{"compound": "clean Mo(110) surface", "system": "surface Mo atom (bonded to 10 Mo, and to O, C and Cu of the adsorbate; level with the adsorbate-free surface's top heavy atom) beside the adsorbed product of the step Cu(acac)2 → Cu(acac)* + acac*, 0.89 nm⁻² coverage", "method": "r2SCAN on r2SCAN+rVV10 geometries", "remark": "the product may have lower forms", "Bader charge of Mo (ground state) [e]": 0.37, "Bader charge of Mo (with the core hole, counting its charge) [e]": -0.09}